Computed values

| Compound | Space group | Functional | Remark | E_f [eV/atom] |
|---|---|---|---|---|
| monoclinic SnGe₄Si₇ | Cm | GGA-PBEsol | - | 0.06 |
| rhombohedral ordered Hg₀.₄Zn₀.₆O | R3m | SevenNet-l3i5 (machine-learned potential) | - | -0.87 |
| WMoTe4 | Pmn21 | r²SCAN | doubtful: it includes the strain energy of another functional's geometry | -0.17 |
| hexagonal Mg₂AuAgZn₂ | P-6m2 | SevenNet-l3i5 (machine-learned potential) | - | -0.27 |